* Ti2Co3Ir3 [Pmmm]: r²SCAN elastic modulus c11 356 GPa, elastic modulus c12 144 GPa, elastic modulus c13 176 GPa, elastic modulus c22 307 GPa, elastic modulus c23 170 GPa, elastic modulus c33 327 GPa
* CaLaNiSi [R3m, rhombohedral]: r2SCAN+rVV10 mean Bader charge on calcium atoms 1.14 e, mean Bader charge on lanthanum atoms 0.75 e, mean Bader charge on nickel atoms -0.98 e, mean Bader charge on silicon atoms -0.92 e
* Y2SnBi [Cmcm, orthorhombic]: r2SCAN+rVV10 ε′(633 nm) 9.4, optical dielectric constant (imaginary part, 633 nm) 15
* Zr2Ti5Ni2Al [P4/mbm, tetragonal]: r²SCAN atomic volume 17.1 Å3/atom
* SrMn2Cl6 [P-31m, trigonal]: r2SCAN+U+rVV10 Mn 3d PDOS per atom integrated over occupied states 5.2, DOS-weighted average of E − E_VBM over occupied Mn 3d states -2.71 eV, Cl 3p PDOS per atom integrated over occupied states 5.7, DOS-weighted average of E − E_VBM over occupied Cl 3p states -2.35 eV
* Zr2Nb2Ru [I4/mmm, tetragonal]: r²SCAN atomic volume 18.6 Å3/atom
* C14H11N3O4 [P21]: r2SCAN+rVV10 shifted to the HSE06 gap refractive index extrapolated to infinite wavelength 1.83, optical permittivity ε_opt 3.33, real part of the complex refractive index at 589 nm 1.89, Δn(λ → ∞) 0.393, optical birefringence at 589 nm 0.444, V_d 16
* Nb5Rh6Ga [Immm, orthorhombic]: r²SCAN interband ε_2 averaged over 800–2500 nm 58